compound, symmetry, method, interband contribution to ε2 at 3 eV, interband contribution to ε2 at 5 eV
Y₃AuGa₃, C2/m, r²SCAN, 9.8, 9.8